[r2SCAN, with faces that a learned potential relaxed and DFT didn't] Co₂AlSi [Fm3̄m]: nanoparticle formation energy ΔEf at a size of 5 nm, using slab models relaxed only with a machine-learned interatomic potential = -0.350 eV per atom
[r2SCAN, with faces that a learned potential relaxed and DFT didn't] Sc₃Ni₈Si₄ [Fm3̄m]: nanoparticle formation energy ΔEf at a size of 5 nm, using slab models relaxed only with a machine-learned interatomic potential = -0.515 eV per atom
[r2SCAN, with faces that a learned potential relaxed and DFT didn't] Fe₃InTe₃ [P2₁/m]: nanoparticle formation energy ΔEf at a size of 5 nm, using slab models relaxed only with a machine-learned interatomic potential = -0.007 eV per atom
[r2SCAN, with faces that a learned potential relaxed and DFT didn't] DyRe₄Al₈ [I4/mmm], face: (0 0 1): nanoparticle formation energy ΔEf at a size of 5 nm, using slab models relaxed only with a machine-learned interatomic potential = 0.018 eV per atom